DFT results

amorphous Si3N4 with 4.3×10¹⁴ cm⁻² NH2 and 4.3×10¹⁴ cm⁻² NH, (2,4-dimethylpentadienyl)(ethylcyclopentadienyl)ruthenium adsorbed on a full inhibitor layer of acetic acid (bound by AcOH + NH2* → C2H3O2* + NH3; 4.3 per nm²), less one molecule per cell,, 1.16 nm² cell by optB88-vdW//r2SCAN+rVV10 (remark: not checked against measurements; one patch of a glass that a learned potential made; the slab has a lower form) → molecular E_ads, negative for exothermic adsorption -1.26 eV
clean Ru(0001) surface, tetrakis(dimethylamido)hafnium adsorbed on a full inhibitor layer of thiophene (bound by thiophene → C4H4S*; 2.5 per nm²), 1.57 nm² cell by optB88-vdW//r2SCAN+rVV10 (remark: not checked against measurements) → molecular E_ads, negative for exothermic adsorption -1.09 eV
α-cristobalite SiO2(101) with 4.9 Cl per nm², butanethiol adsorbed, 1.63 nm² cell by rev-vdW-DF2//r2SCAN+rVV10 (remark: not checked against measurements) → molecular E_ads, negative for exothermic adsorption -0.37 eV
clean W(110) surface, tetraisopropoxohafnium adsorbed on a full inhibitor layer of bis(dimethylamino)dimethylsilane (bound by SiMe2(NMe2)2 → SiC4H12N* + C2H6N*; 1.3 per nm²), less one molecule per cell,, 1.48 nm² cell by rev-vdW-DF2//r2SCAN+rVV10 (remark: not checked against measurements) → molecular E_ads, negative for exothermic adsorption -2.41 eV